Compound, Functional, Remark, "Forward barrier Ea,fwd, referenced to the adsorbed reactant [eV]"
dissociation step *CH2OH → *CH2 + *OH on the (110) facet of RhAl terminated by both Al and Rh, rev-vdW-DF2, this method missed its lab check, 0.53
W(CO)2* dissociation into W(CO)* and CO* on W(110), r2SCAN+rVV10//rev-vdW-DF2, the same calculation in rev-vdW-DF2 missed its lab check, 1.29
cyclo[CH(SiH2)CHCHCHCH](ads) → cyclo[CH(SiH)CHCHCHCH](ads) + H(ads) over Si-terminated CoSi2 (111), optB88-vdW//rev-vdW-DF2, the same calculation in rev-vdW-DF2 missed its lab check, 0.10
the reaction SiCl3CH2CHCH2* → SiCl2CH2CHCH2* + Cl* on Co/Si-terminated CoSi(100), RPBE//rev-vdW-DF2, "an adsorbed state has a lower form, perhaps behind a barrier; DFT didn't follow the whole path", 0.45